We ran PBEsol on tetragonal WSnO5 (I4mm, #107) (at 15 gigapascals) and found that its average volume per atom is 16.0 Å³ per atom.